Simulation summary

Q: What does rev-vdW-DF2//r2SCAN+rVV10 give for the reaction Si2H6(g) → Si2H5* + H* (dissociative adsorption) at two top atoms that surface each other across a trough (bare Si and bare Si) on hydrogen-passivated silicon (110) surface outside the reaction site (slab model with a 1.25 nm² lateral cell) (remark: not checked against measurements)?
A: The ΔE_ads before reaction (negative if bound) is -0.28 eV and the E_rxn (product vs. separated reactants) is -2.45 eV.

Task: estimate the rev-vdW-DF2//r2SCAN+rVV10 result for the reaction O-Si(nPr)Cl2* + H2O → O-SiCl2(OH)* + C3H8 (co-reactant's ligand exchange; following O-H* + Si(nPr)Cl3 → O-Si(nPr)Cl2* + HCl; the grafted Si is bonded to one O of the surface) on α-cristobalite SiO2(101) with 4.9 single silanols per nm² (1.63 nm² cell) (remark: not checked against measurements).
Answer: ΔE_ads before reaction (negative if bound) -0.70 eV, net reaction energy including product desorption, from separated reactants to separated products -0.87 eV, energy of reaction from isolated reactants to isolated products, at the best site identified -1.08 eV, ΔE_rxn from the separated reactants to the adsorbed products, prior to desorption -1.10 eV and desorption energy of the gas-phase product 0.23 eV

Q: What does rev-vdW-DF2//r2SCAN+rVV10 give for the reaction SiH3CH3(g) → SiH2CH3* + H* (dissociative adsorption) at the two atoms of one dimer (bare Si and bare Si) on clean 2×1 Ge(001) with all top-layer sites occupied by silicon (slab model with a 2.56 nm² lateral cell) (remark: not checked against measurements)?
A: The ΔE_ads before reaction (negative if bound) is -0.51 eV and the E_rxn (product vs. separated reactants) is -2.04 eV.

Q: What does rev-vdW-DF2//r2SCAN+rVV10 give for the reaction B2H6(g) → BH3* + BH3(g) (dissociative adsorption; one BH3 stays on the C atom) at the two atoms of one dimer (bare Si and bare C) on otherwise H-saturated Si(001)(2×1) (slab model with a 2.36 nm² lateral cell) (remark: not checked against measurements)?
A: The ΔE_ads before reaction (negative if bound) is -0.25 eV.